crystal; system; method; remark; log10 of the uptake rate ratio of Ru(0001) to SiOCH at 150 °C
bare Ru(0001) vs. methylated a-SiO2 as a SiOCH model (2.8 nm⁻² Si-CH3, 1.4 nm⁻² OH); "initial uptake of tricarbonyl(trimethylenemethane)ruthenium after the inhibitor C6H6 (100 Pa; a full layer wherever it stays), precursor at 10 Pa"; transition-state theory on r²SCAN+rVV10 (no better than guessing on published processes); "this method missed its lab check on sticking probabilities; first steps on ideal surfaces, not a film's selectivity; one patch of a glass that a learned potential made; the slab may have a lower form; this approach missed its lab check on selectivity; uptake on Ru(0001) is rough; uptake on SiOCH may be too low"; -4.7